Computed values

crystal & symmetry & functional & result \\
\hline
CeTl₂I₄Br₂ & C2/m, monoclinic & r²SCAN+rVV10 & Bader partial charge averaged over Tl sites 0.69 e; Bader partial charge averaged over Ce sites 1.90 e; Bader partial charge averaged over I sites -0.52 e; Bader partial charge averaged over Br sites -0.60 e \\
PuMnBaO₆ & P-31c, trigonal & r²SCAN shifted to the HSE06 gap & calculated optical absorption onset relative to Eg 0.02 eV; direct absorption onset at α = 10 μm⁻¹ 3.28 eV; coefficient of direct absorption for 589 nm light 0.00 per μm; ideal solar cell efficiency η (thickness L = 0.5 μm, direct absorption) 7.5 % \\
AlZn₂AgO₄ & I-42m, tetragonal & DFT-r2SCAN & Bader partial charge averaged over Ag sites 0.58 e; Bader partial charge averaged over Zn sites 1.30 e; Bader partial charge averaged over Al sites 2.55 e; Bader partial charge averaged over O sites -1.43 e \\
InAlN2 & Pmc21 & DFT-r2SCAN & bulk modulus B 172 GPa \\
GaIn₂Ba₈ & C2/m, monoclinic & DFT-r2SCAN & EFG Vzz (In) -8.04 ×10²¹ V/m²; indium electric field gradient (EFG) asymmetry parameter 0.61; In quadrupolar coupling constant CQ (absolute value) 150 MHz; frequency of the uppermost In NQR line 24.2 MHz; EFG Vzz (Ga) 2.45 ×10²¹ V/m²; gallium electric field gradient (EFG) asymmetry parameter 0.05 \\
In₂Ag₂SiS₆ & Cc, monoclinic & DFT-r2SCAN & Bader volume averaged over Ag sites 21.6 Å³; Bader volume averaged over In sites 18.1 Å³; Bader volume averaged over Si sites 5.4 Å³; Bader volume averaged over S sites 28.3 Å³ \\
VSc₂C₂ & C2/c, monoclinic & DFT-r2SCAN & density of states at the Fermi level 0.44 per eV per atom \\
Cs₅AsP₄S₁₂ & P4₂/m, tetragonal & DFT-HSE06 & calculated smallest direct gap 3.14 eV; calculated Eg (with SOC) 3.05 eV \\
InIr₂Mg₂ & Immm, orthorhombic & DFT-r2SCAN & In quadrupolar coupling constant CQ (absolute value) 590 MHz; frequency of the uppermost In NQR line 94.5 MHz \\
FeRhIrZn & F-43m & DFT-r2SCAN & free-carrier plasma energy without interband screening 5.31 eV; lowest plasmon excitation energy 19.82 eV; absorptance averaged over the solar spectrum in the opaque limit 41 %; visible light transmittance of a 10 nm film 12 %; average interband ε₂ between 800 and 2500 nm 16 \\
Al₃RuY₂ & R-3m, rhombohedral & DFT-r2SCAN & Bader partial charge averaged over Y sites 1.49 e; Bader partial charge averaged over Ru sites -2.51 e; Bader partial charge averaged over Al sites -0.15 e \\
ZnY₈As₃Te₄ & R-3m, rhombohedral & r²SCAN+rVV10 & arsenic 4p band centre (filled states only, Fermi level at zero) -3.13 eV; Te 5s orbital occupancy per atom 1.6; tellurium 5s band centre (filled states only, Fermi level at zero) -12.35 eV; Te 5p orbital occupancy per atom 4.6; tellurium 5p band centre (filled states only, Fermi level at zero) -3.98 eV \\